Calculated properties

With transition-state theory on rev-vdW-DF2//r2SCAN+rVV10, we obtain for tetrakis(dimethylamido)hafnium adsorbed on a full inhibitor layer of ethanol (bound by EtOH → C2H5O* + ½ H2; 5.9 per nm²), less one molecule per cell, on Mo(110) (clean surface) (surface cell area 1.54 nm², p = 10 Pa) (remark: not checked against measurements; the reference layer relaxed to a lower form; with estimated vibrations) a log10(θ) at adsorption-desorption equilibrium for the intact molecule, 250 °C, reactions ignored of -10.8.
With transition-state theory on rev-vdW-DF2//r2SCAN+rVV10, we obtain for MoCl5 adsorbed on a full inhibitor layer of aniline (bound by aniline + OH* → C6H6N* + H2O; 4.2 per nm²) on Cu2O(100) surface bearing 5.6 bridging OH groups per nm², representing the native oxide of copper (surface cell area 1.43 nm², p = 10 Pa) (remark: not checked against measurements; the adsorbed precursor is ionized, so this holds only at about one per cell; with estimated vibrations) a log10(θ) at adsorption-desorption equilibrium for the intact molecule, 400 °C, reactions ignored of -7.9.
Calculations on TiCl4 adsorbed on a full inhibitor layer of acetylacetone (enol) (bound by Hacac → C5H7O2* + ½ H2; 3.4 per nm²), less one molecule per cell, on pristine TiN(100) (surface cell area 1.78 nm², p = 10 Pa) with transition-state theory on r2SCAN+rVV10 (remark: not checked against measurements; it binds more strongly between the inhibitors; the adsorbed precursor is ionized, so this holds only at about one per cell; with estimated vibrations) yield a log10(θ) at adsorption-desorption equilibrium for the intact molecule, 250 °C, reactions ignored of -3.6.
Calculations on tricarbonyl(trimethylenemethane)ruthenium adsorbed on a full inhibitor layer of methanesulfonic acid (bound by MeSO3H + NH2* → CH3SO3* + NH3; 3.4 per nm²), less one molecule per cell, on a-Si3N4 with 4.3 NH2/nm² and 4.3 NH/nm² (surface cell area 1.16 nm², p = 10 Pa) with transition-state theory on rev-vdW-DF2//r2SCAN+rVV10 (remark: not checked against measurements; one patch of a glass that a learned potential made; the slab has a lower form; with estimated vibrations) yield a log10(θ) at adsorption-desorption equilibrium for the intact molecule, 250 °C, reactions ignored of -8.9.
With transition-state theory on HSE06-D3(BJ)//r2SCAN+rVV10, we obtain for (benzene)(1,3-cyclohexadiene)ruthenium adsorbed on a-MoO3 surface (4.1 OH nm⁻²) representing the native oxide of molybdenum (surface cell area 1.46 nm², p = 10 Pa) (remark: not checked against measurements; one patch of a glass that a learned potential made) a log10(θ) at adsorption-desorption equilibrium for the intact molecule, 250 °C, reactions ignored of -0.3.
Calculations on (2,4-dimethylpentadienyl)(ethylcyclopentadienyl)ruthenium adsorbed on a full inhibitor layer of butanethiol (bound by BuSH → C4H9S* + ½ H2; 5.7 per nm²) on bare Ru(0001) (1.57 nm² cell, gas at 10 Pa) with transition-state theory on rev-vdW-DF2//r2SCAN+rVV10 (remark: not checked against measurements; with estimated vibrations) yield a log10(θ) at adsorption-desorption equilibrium for the intact molecule, 250 °C, reactions ignored of -11.6.
Calculations on tricarbonyl(trimethylenemethane)ruthenium adsorbed on a full inhibitor layer of bis(dimethylamino)dimethylsilane (bound by SiMe2(NMe2)2 + H* → SiC4H12N* + C2H7N; 2.0 per nm²) on amorphous TiO2 surface with an OH density of 4.1 nm⁻² (surface cell area 1.46 nm², p = 10 Pa) with transition-state theory on r2SCAN+rVV10 (remark: not checked against measurements; one patch of a glass that a learned potential made; with estimated vibrations) yield a log10(θ) at adsorption-desorption equilibrium for the intact molecule, 250 °C, reactions ignored of -8.5.
With transition-state theory on optB88-vdW//r2SCAN+rVV10, we obtain for aniline adsorbed on 4H-SiC(0001) surface with one OH group bonded to each topmost Si (surface cell area 0.98 nm², p = 10 Pa) (remark: not checked against measurements; on the hexagonally stacked one of this polytype's two terraces) a log10(θ) at adsorption-desorption equilibrium for the intact molecule, 250 °C, reactions ignored of -6.5.
Calculations on tricarbonyl(trimethylenemethane)ruthenium adsorbed on a full inhibitor layer of (dimethylamino)trimethylsilane (bound by SiMe3(NMe2) + H* → SiC3H9* + C2H7N; 2.5 per nm²) on model ruthenium native oxide, disordered RuO2 on Ru(0001), OH density 3.8 per nm² (surface cell area 1.57 nm², p = 10 Pa) with transition-state theory on r2SCAN+rVV10 (remark: not checked against measurements; one patch of a glass that a learned potential made; with estimated vibrations) yield a log10(θ) at adsorption-desorption equilibrium for the intact molecule, 250 °C, reactions ignored of -9.3.
With transition-state theory on ωB97M-V//r2SCAN+rVV10, we obtain for HfI4 adsorbed on hydroxylated monoclinic ZrO2(-111) facet bearing 4.5 bridging OH groups per square nanometer (surface cell area 1.33 nm², p = 10 Pa) (remark: not checked against measurements; includes a rearrangement of the surface) a log10(θ) at adsorption-desorption equilibrium for the intact molecule, 250 °C, reactions ignored of 0.0.
Calculations on bis(ethylcyclopentadienyl)ruthenium adsorbed on a full inhibitor layer of (dimethylamino)trimethylsilane (bound by SiMe3(NMe2) + H* → SiC3H9* + C2H7N; 2.8 per nm²), less one molecule per cell, on amorphous SiO2 surface with an OH density of 4.1 nm⁻² (surface cell area 1.45 nm², p = 10 Pa) with transition-state theory on ωB97M-V//r2SCAN+rVV10 (remark: not checked against measurements; one patch of a glass that a learned potential made; the slab has a lower form; with estimated vibrations) yield a log10(θ) at adsorption-desorption equilibrium for the intact molecule, 250 °C, reactions ignored of -6.7.
Calculations on MoCl5 adsorbed on a full inhibitor layer of acetic acid (bound by AcOH → C2H3O2* + ½ H2; 6.7 per nm²), less one molecule per cell, on Cu(111) (clean surface) (surface cell area 1.48 nm², p = 10 Pa) with transition-state theory on r2SCAN+rVV10 (remark: not checked against measurements; it binds more strongly between the inhibitors; the adsorbed precursor is ionized, so this holds only at about one per cell; with estimated vibrations) yield a log10(θ) at adsorption-desorption equilibrium for the intact molecule, 400 °C, reactions ignored of -2.3.
With transition-state theory on r2SCAN+rVV10, we obtain for GeH4 adsorbed on H/Si(110) (1 H on each first-layer Si) (surface cell area 1.25 nm², p = 10 Pa) (remark: not checked against measurements) a log10(θ) at adsorption-desorption equilibrium for the intact molecule, 250 °C, reactions ignored of -8.8.
With transition-state theory on optB88-vdW//r2SCAN+rVV10, we obtain for MoOCl4 adsorbed on a full inhibitor layer of acetylacetone (enol) (bound by Hacac + OH* → C5H7O2* + H2O; 3.6 per nm²), less one molecule per cell, on amorphous Al2O3 surface with an OH density of 7.2 nm⁻² (surface cell area 1.11 nm², p = 10 Pa) (remark: not checked against measurements; a better pose may have been missed; one patch of a glass that a learned potential made; the slab has a lower form; with estimated vibrations) a log10(θ) at adsorption-desorption equilibrium for the intact molecule, 400 °C, reactions ignored of -6.6.
Calculations on (cyclopentadienyl)tris(dimethylamido)hafnium adsorbed on a full inhibitor layer of butyl(dimethylamino)dimethylsilane (bound by SiMe2(nBu)(NMe2) + H* → SiC6H15* + C2H7N; 2.5 per nm²) on amorphous HfO2 surface with an OH density of 6.7 nm⁻² (surface cell area 1.19 nm², p = 10 Pa) with transition-state theory on r2SCAN+rVV10 (remark: not checked against measurements; one patch of a glass that a learned potential made; with estimated vibrations) yield a log10(θ) at adsorption-desorption equilibrium for the intact molecule, 250 °C, reactions ignored of -8.9.
Calculations on MoO2Cl2 adsorbed on a full inhibitor layer of acetic acid (bound by AcOH + OH* → C2H3O2* + H2O; 5.7 per nm²), less one molecule per cell, on wurtzite CoO(0001) with 5.7 bridging OH per nm² (a model of native cobalt oxide) (surface cell area 1.40 nm², p = 10 Pa) with transition-state theory on rev-vdW-DF2//r2SCAN+rVV10 (remark: not checked against measurements; this method nearly closes the oxide's gap; with estimated vibrations) yield a log10(θ) at adsorption-desorption equilibrium for the intact molecule, 400 °C, reactions ignored of -1.1.
Calculations on dichlorobis(cyclopentadienyl)hafnium adsorbed on a full inhibitor layer of bis(dimethylamino)dimethylsilane (bound by SiMe2(NMe2)2 → SiC4H12N* + C2H6N*; 1.3 per nm²) on W(110) (clean surface) (surface cell area 1.48 nm², p = 10 Pa) with transition-state theory on r2SCAN+rVV10 (remark: not checked against measurements; the inhibitors move aside, over an unknown barrier; with estimated vibrations) yield a log10(θ) at adsorption-desorption equilibrium for the intact molecule, 250 °C, reactions ignored of -10.3.
Calculations on GeH4 adsorbed on Si0.5Ge0.5(100)-(2×1), with one Cl on each dimer atom (1.22 nm² cell, gas at 10 Pa) with transition-state theory on optB88-vdW//r2SCAN+rVV10 (remark: not checked against measurements; one random arrangement of the alloy) yield a log10(θ) at adsorption-desorption equilibrium for the intact molecule, 250 °C, reactions ignored of -8.1.
Calculations on bis(cyclopentadienyl)dimethylhafnium adsorbed on amorphous WO3, OH coverage 4.1 nm⁻² (native WOx model) (surface cell area 1.46 nm², p = 10 Pa) with transition-state theory on HSE06-D3(BJ)//r2SCAN+rVV10 (remark: not checked against measurements; one patch of a glass that a learned potential made) yield a log10(θ) at adsorption-desorption equilibrium for the intact molecule, 250 °C, reactions ignored of -6.5.